First-principles data

| formula | case | functional | remark | result |
|---|---|---|---|---|
| HBr adsorbed on fluorinated wurtzite ZnO(10-10), with 11.9 F per nm² | coverage 0.75 per nm², intact | r2SCAN+rVV10 | the surface is metastable, as it has a lower form; at best metastable, as a reacted form is lower in r2SCAN+rVV10 | Bader net charge on the adsorbed molecule or its fragments 0.04 e; VL shift upon adsorption -0.09 eV |
| dissociative ionization of gaseous TeI2 into TeI + I⁺ + 2 e⁻ by electron impact | - | PBE0-D3(BJ)//ωB97X-D3(BJ) | not checked against measurements | thermochemical reaction threshold ΔE(0 K) 11.94 eV |
| transition state in the aqueous cleavage of the Ge-H bond of GeH2(GeH3)-H (a cluster model of germanium) by HF | 3 further explicit waters, etchant at 1 mol/L, direct path with no adduct; at this point: Ge-F forms, Ge-H breaks and 4 H transfers | B3LYP-D4/C-PCM | - | r(Ge–H_leaving) 1.806 Å; magnitude of the imaginary frequency ν‡ 1141 1/cm; r(Ge–F, forming) 2.055 Å; entering group–reaction centre–leaving group angle 176 deg |
| gaseous ZnCp2 | name: bis(cyclopentadienyl)zinc | binary-encounter-Bethe (BEB) theory on Hartree-Fock orbitals with an ωB97M-V threshold | not checked against measurements | total electron ionization cross section at 8 eV 0.0580 Å²; total electron ionization cross section at 10 eV 1.18 Å²; total electron ionization cross section at 12 eV 2.71 Å²; total electron ionization cross section at 15 eV 4.96 Å²; total electron ionization cross section at 20 eV 9.72 Å²; total electron ionization cross section at 30 eV 16.9 Å² |
| N occupying the oxygen site in amorphous 2:2:1 In-Ga-Zn oxide | first shell of the O site before the defect is introduced: Ga at 1.86 Å, In at 2.09 and 2.23 Å | HSE06 (relaxed in HSE06) | a learned potential made the glass; not checked against measurements, and a related check on crystals missed; one site in one model; includes a lasting rearrangement of the glass | correlation energy U including structural relaxation 0.32 eV |
| gaseous GeH(OH) | name: hydrido(hydroxo)germanium | ωB97M-V without VV10//ωB97X-D3(BJ) | - | permanent dipole moment (PDM) 1.55 D |
| polar orthorhombic (Pca21) HfO2 with Y on 18.8% of the cation sites and compensating vacancies on 4.69% of the O sites | fully relaxed Hf26Y6O61 supercell, one special quasi-random structure | r2SCAN+rVV10 | the polar phase is strongly distorted | average Bader charge of Y 2.25 e; average Bader charge of Hf 2.72 e; average Bader charge of O -1.38 e |
| isolated neutral He–O atom pair | interaction energy as a fraction of the bare internuclear repulsion, lowest state identified | scalar-relativistic r2SCAN | not checked against measurements | screening function at r = 0.25 Å 0.298; screening function at r = 0.3 Å 0.232; screening function at r = 0.35 Å 0.179; screening function at r = 0.4 Å 0.137; screening function at r = 0.45 Å 0.104; screening function at r = 0.5 Å 0.0790 |